Calculated properties

| Formula | Case | Method | Length of the newly formed Ge–N bond in the product [Å] | Length of the newly formed Ge–H bond in the product [Å] |
|---|---|---|---|---|
| H-covered AlN(000-1) | reaction GeH4(g) + H* → GeH3* + H2(g) (exchange with a surface group; the molecule's Ge atom gives one of its own H atoms to the leaving group, and takes the surface's) at a surface N atom, one top atom in four left bare, the rest capped with H, 1.00 nm² cell | r2SCAN+rVV10 | 1.87 | 1.53 |